non-crystalline SiO₂, one H2 molecule, static, min.-energy site, 1 cell, d(center–nearest atom) = 3.12 Å in pristine glass, min. contact d(H···O) = 2.80 Å by r2SCAN+rVV10 (remark: a learned potential made the glass) → guest harm. vib. freq. (highest, glass fixed) 4350 1/cm, 2nd highest harmonic frequency of the guest (host atoms fixed) 260 1/cm, harmonic vibrational frequency of the guest's 3rd highest mode with the glass atoms frozen 220 1/cm, harmonic vibrational frequency of the guest's 4th highest mode with the glass atoms frozen 150 1/cm